Computed values

| crystal | space group | system | functional | remark | equilibrium log₁₀[c$_{pair}$/(c$_1$ c$_2$)] in dilute solution at 100 °C (c$_1$ and c$_2$ for unpaired atoms, all concentrations per host atom) | equilibrium log₁₀[c$_{pair}$/(c$_1$ c$_2$)] in dilute solution at 400 °C (c$_1$ and c$_2$ for unpaired atoms, all concentrations per host atom) |
|---|---|---|---|---|---|---|
| cubic Cu | Fm$\bar{3}$m | interstitial B paired with W substituting for Cu, supercell with 108 lattice sites | RPBE on rescaled r2SCAN geometries | not checked against measurements; the lone B has another site of nearly the same energy; only an order of magnitude, with no vibrational entropy | 9.8 | 5.8 |